compound	case	theory	remark	result
amorphous InGaZnO₄ with a low mass density of 5.53 g cm⁻³	Ga atom (bonded to 4 O; 2.94 Å from the defect) at interstitial H (charge -1; as a hydroxyl; nearest metals In at 2.5 Å, In at 2.7 Å, Ga at 2.9 Å, In at 3.0 Å and Ga at 3.0 Å)	LAK on r2SCAN geometries	such values missed their lab check; a learned potential made the glass; it may ionize in a larger cell; metals trap two of the electrons, and in HSE06 such forms are almost never as stable as charge +1	quadrupole coupling C_Q of ⁷¹Ga -7.9 MHz
Ga₂O₃ (amorphous)	Ga atom (bonded to 5 O; 3.96 Å from the defect) at an O vacancy (charge +2; the missing O was bonded to 3 Ga; nearest metals Ga at 2.3 Å, Ga at 2.4 Å, Ga at 2.7 Å, Ga at 3.0 Å and Ga at 3.3 Å)	DFT-r2SCAN	such values missed their lab check; a learned potential made the glass	quadrupole coupling C_Q of ⁷¹Ga -21.3 MHz; field-gradient asymmetry η 0.59
non-crystalline In–Ga–Zn oxide with [In]:[Ga]:[Zn] = 1:3:2	Ga atom (bonded to 4 O at 1.79 to 1.91 Å), defect-free, quenched sample 5	HSE06 on r2SCAN geometries	such values missed their lab check; a learned potential made the glass	quadrupole coupling C_Q of ⁷¹Ga 23.4 MHz